With r2SCAN+rVV10, we obtain for HCHO on low-cristobalite SiO2(101) with OSiMe3 and OH densities of 2.4 and 2.4 per nm², respectively (molecularly adsorbed at 0.61 per nm²) (remark: distant slab atoms move, so it may depend on the cell's size; one of several forms of this termination; at best metastable, as a reacted form is lower in r2SCAN+rVV10) a surface distortion energy of 0.19 eV, a distortion energy of the adsorbate, E_dist,ads of 0.01 eV, an interaction energy of the deformed adsorbate and surface of -0.80 eV, a nonlocal vdW term of the adsorption energy of -0.21 eV, an adsorption ΔZPE of 0.08 eV and a highest adsorbate harmonic frequency of 3036 1/cm.